Simulation summary

[r2SCAN] Hf0.5Zr0.5O2:Y (Pca2₁, 6.25% cation-site substitution, 1.56% of O sites vacant for charge balance), clamped to the polar phase's (001) plane at +2% biaxial strain, in its own lowest orientation, one quasi-random Hf15Zr15Y2O63 cell (remark: not checked against measurements): pseudocubic short-axis length = 5.013 angstrom, pseudocubic lattice parameter bpc, with apc ≤ bpc ≤ cpc = 5.168 angstrom, longest pseudocubic axis = 5.384 angstrom
[LDA] vacancy-compensated Y-doped ZrO2 in the antipolar Pbca structure, 6.25% Y on cation sites, 1.56% V_O on O sites, clamped to the polar phase's (111) plane at 0% biaxial strain, in its own lowest orientation, one quasi-random Zr30Y2O63 cell (remark: not checked against measurements): pseudocubic short-axis length = 5.009 angstrom, pseudocubic lattice parameter bpc, with apc ≤ bpc ≤ cpc = 5.062 angstrom, longest pseudocubic axis = 5.216 angstrom
[PBEsol] monoclinic (P21/c) ZrO2 with Be on 3.12% of the cation sites and compensating vacancies on 1.56% of the O sites, clamped to the polar phase's (001) plane at 0% biaxial strain, in its own lowest orientation, one quasi-random Zr31BeO63 cell (remark: not checked against measurements): pseudocubic short-axis length = 5.069 angstrom, pseudocubic lattice parameter bpc, with apc ≤ bpc ≤ cpc = 5.253 angstrom, longest pseudocubic axis = 5.282 angstrom
[r²SCAN+rVV10] silicon-doped Hf0.5Zr0.5O2, monoclinic P21/c polymorph, 6.25% cation-site doping, clamped to the polar phase's (001) plane at +3% biaxial strain, in its own lowest orientation, one quasi-random Hf15Zr15Si2O64 cell (remark: not checked against measurements): pseudocubic short-axis length = 5.099 angstrom, pseudocubic lattice parameter bpc, with apc ≤ bpc ≤ cpc = 5.173 angstrom, longest pseudocubic axis = 5.453 angstrom
[r²SCAN+rVV10] t-phase ZrO2 (space group P42/nmc), clamped to the polar phase's (011) plane at +3% biaxial strain, in its own lowest orientation (remark: not checked against measurements; the tetragonal cell is distorted, and is tetragonal only on average): pseudocubic short-axis length = 5.083 angstrom, pseudocubic lattice parameter bpc, with apc ≤ bpc ≤ cpc = 5.083 angstrom, longest pseudocubic axis = 5.429 angstrom
[HSE06] tetragonal (P42/nmc) Hf0.5Zr0.5O2 with V on 12.5% of the cation sites and compensating vacancies on 3.12% of the cation sites, stress-free, one quasi-random Zr14Hf13V4O64 cell (remark: not checked against measurements; the tetragonal cell is distorted, and is tetragonal only on average): pseudocubic short-axis length = 5.050 angstrom, pseudocubic lattice parameter bpc, with apc ≤ bpc ≤ cpc = 5.059 angstrom, longest pseudocubic axis = 5.268 angstrom
[PBEsol] vacancy-compensated Mg-doped HfO2 in the antipolar Pbca structure, 3.12% Mg on cation sites, 1.56% V_O on O sites, clamped to the polar phase's (001) plane at -2% biaxial strain, in its own lowest orientation, one quasi-random Hf31MgO63 cell (remark: not checked against measurements): pseudocubic short-axis length = 4.915 angstrom, pseudocubic lattice parameter bpc, with apc ≤ bpc ≤ cpc = 5.116 angstrom, longest pseudocubic axis = 5.223 angstrom
[r2SCAN] vacancy-compensated Al-doped HfO2 in the antipolar Pbca structure, 6.25% Al on cation sites, 1.56% V_O on O sites, clamped to the polar phase's (111) plane at -2% biaxial strain, in its own lowest orientation, one quasi-random Hf30Al2O63 cell (remark: not checked against measurements): pseudocubic short-axis length = 4.964 angstrom, pseudocubic lattice parameter bpc, with apc ≤ bpc ≤ cpc = 4.995 angstrom, longest pseudocubic axis = 5.171 angstrom
[LDA] tetragonal (P42/nmc) ZrO2 with Ge on 6.25% of the cation sites, clamped to the polar phase's (001) plane at -1% biaxial strain, in its own lowest orientation, one quasi-random Zr30Ge2O64 cell (remark: not checked against measurements): pseudocubic short-axis length = 4.948 angstrom, pseudocubic lattice parameter bpc, with apc ≤ bpc ≤ cpc = 5.040 angstrom, longest pseudocubic axis = 5.176 angstrom
[r²SCAN+rVV10] titanium-doped tetragonal-phase Hf0.5Zr0.5O2 (P42/nmc), doping level 6.25% of cation sites, clamped to the polar phase's (111) plane at -3% biaxial strain, in its own lowest orientation, one quasi-random Hf15Zr15Ti2O64 cell (remark: not checked against measurements; the tetragonal cell is distorted, and is tetragonal only on average): pseudocubic short-axis length = 5.093 angstrom, pseudocubic lattice parameter bpc, with apc ≤ bpc ≤ cpc = 5.100 angstrom, longest pseudocubic axis = 5.253 angstrom
[r2SCAN] tetragonal (P42/nmc) HfO2 with Gd on 6.25% of the cation sites and compensating vacancies on 1.56% of the O sites, clamped to the polar phase's (111) plane at +2% biaxial strain, in its own lowest orientation, one quasi-random Hf30Gd2O63 cell (remark: not checked against measurements; the tetragonal cell is distorted, and is tetragonal only on average): pseudocubic short-axis length = 5.112 angstrom, pseudocubic lattice parameter bpc, with apc ≤ bpc ≤ cpc = 5.117 angstrom, longest pseudocubic axis = 5.230 angstrom
[LDA] antipolar orthorhombic (Pbca) HfO2 with Zr on 25% of the cation sites, with the dopants filling adjacent cation planes in turn, normal to the polar phase's a axis, stress-free, Hf24Zr8O64 cell: pseudocubic short-axis length = 4.958 angstrom, pseudocubic lattice parameter bpc, with apc ≤ bpc ≤ cpc = 5.008 angstrom, longest pseudocubic axis = 5.186 angstrom